DFT results

crystal  method  remark  result
Ga adatom on free-standing single-layer hexagonal BN with a four-atom vacancy (one N plus its three nearest neighbours) whose 6 rim atoms are singly H-terminated  r2SCAN+rVV10  not checked against measurements  barrier to pass through the sheet from where it lands 1.01 eV
one Li atom on free-standing monolayer 1H-MoS2 with two S vacancies, one in each face and as close as they can be, at 4% biaxial tension  r2SCAN+rVV10  not checked against measurements  barrier to pass through the sheet from where it lands 2.57 eV
single Mo atom on a pristine 2D GaS sheet, one monolayer thick and freestanding  r2SCAN+rVV10  not checked against measurements; the top is a crossing of two electronic states; a trap on the path costs more to leave; the highest hop lies on one face, not in the crossing; assumes that the spin changes freely  barrier to pass through the sheet from where it lands 0.43 eV
isolated Rh atom on a suspended pristine 1T-PtSe2 monolayer  rev-vdW-DF2 on r2SCAN+rVV10 geometries  not checked against measurements; may not be converged; a trap on the path costs more to leave  barrier to pass through the sheet from where it lands 1.05 eV
one Li atom on free-standing graphene with a single C vacancy under 4% biaxial tensile strain  RPBE on r2SCAN+rVV10 geometries  not checked against measurements  barrier to pass through the sheet from where it lands 1.81 eV
one W atom on free-standing graphene with a single C vacancy  r2SCAN+rVV10  not checked against measurements; leaving the opening costs more  barrier to pass through the sheet from where it lands 4.21 eV
lone ruthenium atom on a free-standing one-layer 1T-PtS2 membrane with two S vacancies, one in each face and as near each other as possible  RPBE on r2SCAN+rVV10 geometries  not checked against measurements; the empty opening is metastable; a trap on the path costs more to leave; assumes that the spin changes freely; leaving the opening costs more  barrier to pass through the sheet from where it lands 0.72 eV
W single atom + V_S(top) in free-standing 1H-MoS2 monolayer  r2SCAN+rVV10  not checked against measurements; from below, a trap on the path costs more to leave; assumes that the spin changes freely  barrier to pass through the sheet from where it lands (from above) 3.10 eV; barrier to pass through the sheet from where it lands (from below) 2.56 eV
single Sn atom on freestanding graphene containing a 21.8° tilt grain boundary composed of 5-7 rings  r2SCAN+rVV10  not checked against measurements  barrier to pass through the sheet from where it lands 7.68 eV
isolated Sn atom on a suspended pristine 1T-TiS2 monolayer  r2SCAN+rVV10  not checked against measurements  barrier to pass through the sheet from where it lands 4.47 eV
Ga single atom + V_Se(top) in free-standing 1H-WSe2 monolayer  HSE06+rVV10 on r2SCAN+rVV10 geometries  not checked against measurements; assumes that the spin changes freely  barrier to pass through the sheet from where it lands (from above) 4.24 eV; barrier to pass through the sheet from where it lands (from below) 3.33 eV
one Sb atom on free-standing monolayer 1T-SnS2 with one S vacancy in the upper face  rev-vdW-DF2 on r2SCAN+rVV10 geometries  not checked against measurements  barrier to pass through the sheet from where it lands (from above) 1.94 eV; barrier to pass through the sheet from where it lands (from below) 1.75 eV